First-principles data

* LaYHgZn (space group F-43m): LDA density of states within about 0.2 eV of the Fermi level 1.373 states/eV per atom, mean Fermi velocity 2.241 10⁵ m/s
* CaYSeS (space group R3m), under +1.2% shear between [0001] and [1-100]: r²SCAN calculated band gap 0.0 eV